DFT results

Compound, Symmetry, Case, Theory, Remark, Result
Ni3Si, Pm-3m, "dissolved W, rich limits set by the pure elements or spontaneous vacancies, ignoring other compounds", r2SCAN, not checked against measurements, "Ni-rich equilibrium activation enthalpy of interstitial diffusion, with its most stable site as the zero of energy 6.89 eV; Si-rich equilibrium activation enthalpy of interstitial diffusion, with its most stable site as the zero of energy 5.62 eV"
cubic hafnium carbide, Fm-3m, "Li dissolved, chemical-potential range limited by precipitation of the pure elements or by vacancies forming spontaneously, without other compounds as competing phases", PBEsol on r²SCAN geometries, not checked against measurements, "Hf-rich equilibrium activation enthalpy of interstitial diffusion, with its most stable site as the zero of energy 1.61 eV; C-rich equilibrium activation enthalpy of interstitial diffusion, with its most stable site as the zero of energy 1.61 eV"
V2N, P-31m, "dissolved Pt, rich limits set by the pure elements or spontaneous vacancies, ignoring other compounds", optB86b-vdW on r²SCAN geometries, not checked against measurements, "V-rich equilibrium activation enthalpy of interstitial diffusion, with its most stable site as the zero of energy 3.96 eV; N-rich equilibrium activation enthalpy of interstitial diffusion, with its most stable site as the zero of energy 5.60 eV"
IrO2, P42/mnm, "dissolved Sb, rich limits set by the pure elements or spontaneous vacancies, ignoring other compounds", r2SCAN, not checked against measurements; this route is in doubt, "Ir-rich equilibrium activation enthalpy of interstitial diffusion, with its most stable site as the zero of energy 7.45 eV; O-rich equilibrium activation enthalpy of interstitial diffusion, with its most stable site as the zero of energy 10.31 eV"
cubic nickel disilicide, Fm-3m, "Os dissolved, chemical-potential range limited by precipitation of the pure elements or by vacancies forming spontaneously, without other compounds as competing phases", optB86b-vdW on r²SCAN geometries, not checked against measurements, "Ni-rich equilibrium activation enthalpy of interstitial diffusion, with its most stable site as the zero of energy 4.72 eV; Si-rich equilibrium activation enthalpy of interstitial diffusion, with its most stable site as the zero of energy 5.70 eV"
TaN, P-6m2, "dissolved Ga, rich limits set by the pure elements or spontaneous vacancies, ignoring other compounds", optB86b-vdW on r²SCAN geometries, not checked against measurements, "Ta-rich equilibrium activation enthalpy of interstitial diffusion, with its most stable site as the zero of energy 8.83 eV; N-rich equilibrium activation enthalpy of interstitial diffusion, with its most stable site as the zero of energy 11.50 eV"
cubic trimolybdenum silicide, Pm-3n, "Fe dissolved, chemical-potential range limited by precipitation of the pure elements or by vacancies forming spontaneously, without other compounds as competing phases", r2SCAN, not checked against measurements, "Mo-rich equilibrium activation enthalpy of interstitial diffusion, with its most stable site as the zero of energy 5.86 eV; Si-rich equilibrium activation enthalpy of interstitial diffusion, with its most stable site as the zero of energy 5.57 eV"
trigonal ditungsten carbide, P-31m, "In dissolved, chemical-potential range limited by precipitation of the pure elements or by vacancies forming spontaneously, without other compounds as competing phases", optB86b-vdW on r²SCAN geometries, not checked against measurements, "W-rich equilibrium activation enthalpy of interstitial diffusion, with its most stable site as the zero of energy 5.80 eV; C-rich equilibrium activation enthalpy of interstitial diffusion, with its most stable site as the zero of energy 5.88 eV"
RhSi, Pnma, "dissolved Ge, rich limits set by the pure elements or spontaneous vacancies, ignoring other compounds", r2SCAN, not checked against measurements, "Rh-rich equilibrium activation enthalpy of interstitial diffusion, with its most stable site as the zero of energy 4.92 eV; Si-rich equilibrium activation enthalpy of interstitial diffusion, with its most stable site as the zero of energy 3.23 eV"
cubic tantalum carbide, Fm-3m, "Cr dissolved, chemical-potential range limited by precipitation of the pure elements or by vacancies forming spontaneously, without other compounds as competing phases", RPBE on r²SCAN geometries, not checked against measurements, "Ta-rich equilibrium activation enthalpy of interstitial diffusion, with its most stable site as the zero of energy 7.45 eV; C-rich equilibrium activation enthalpy of interstitial diffusion, with its most stable site as the zero of energy 7.87 eV"
cubic titanium carbide, Fm-3m, "In dissolved, chemical-potential range limited by precipitation of the pure elements or by vacancies forming spontaneously, without other compounds as competing phases", optB86b-vdW on r²SCAN geometries, not checked against measurements, "Ti-rich equilibrium activation enthalpy of interstitial diffusion, with its most stable site as the zero of energy 8.31 eV; C-rich equilibrium activation enthalpy of interstitial diffusion, with its most stable site as the zero of energy 8.42 eV"
W, Pm-3n, dissolved Zn, RPBE on r²SCAN geometries, the same calculation in r2SCAN missed its lab check, "equilibrium E_a for interstitial diffusion, from the ground-state site 5.83 eV"